Computed values

r²SCAN run on L12 MnNi3, -2% uniaxial strain along [001] finished: density = 8.633 g/cm³, mean distance to the nearest neighbour = 2.493 Å, shortest distance from Ni to its first shell of neighbours = 2.493 Å, longest distance from Ni to its first shell of neighbours = 2.528 Å, mean transverse strain = 0.756 %
r²SCAN run on PbHg2ZnTeS3 (#25) finished: density = 6.507 g/cm³, mean distance to the nearest neighbour = 2.521 Å, lattice constant a = 4.276 Å, lattice constant b = 8.917 Å, lattice constant c = 6.007 Å, mean distance from Te to its 4 nearest neighbours = 2.722 Å
r²SCAN run on LiTaOsPb (#216) finished: density = 14.77 g/cm³, mean distance to the nearest neighbour = 2.775 Å, lattice constant a = 6.408 Å, mean distance from the Pb site to its 8 nearest neighbours = 2.775 Å
PBEsol run on BaAlIn2Ge (#44) finished: density = 5.953 g/cm³, mean distance to the nearest neighbour = 2.891 Å, lattice constant a = 4.825 Å, lattice constant b = 4.950 Å, lattice constant c = 10.90 Å, mean distance from the Al site to its 4 nearest neighbours = 2.806 Å
r²SCAN run on Mg2CdZn2Se5 (I-4m2) finished: density = 4.508 g/cm³, mean distance to the nearest neighbour = 2.526 Å, lattice constant a = 4.141 Å, lattice constant c = 29.50 Å, mean distance from the Se site to its 4 nearest neighbours = 2.544 Å
HSE06 run on Cs2MgC2O6 (#166) finished: density = 3.670 g/cm³, mean distance to the nearest neighbour = 1.665 Å, lattice constant a = 5.226 Å, lattice constant c = 23.54 Å, mean distance from the Cs site to its 16 nearest neighbours = 3.448 Å
PBEsol run on Ta4MnCo (#97) finished: density = 15.15 g/cm³, mean distance to the nearest neighbour = 2.565 Å, lattice constant a = 6.026 Å, lattice constant c = 5.057 Å, mean distance from the Mn site to its 10 nearest neighbours = 2.572 Å
r²SCAN run on ceria (CeO2) (Fm-3m), +2.4% uniaxial strain along [110] finished: density = 7.065 g/cm³, mean distance to the nearest neighbour = 2.333 Å, shortest distance from Ce to its first shell of neighbours = 2.333 Å, longest distance from Ce to its first shell of neighbours = 2.387 Å, mean transverse strain = -0.790 %; vs experimental value: unstrained CeO2 (cubic, Fm-3m): density 7.3 g/cm³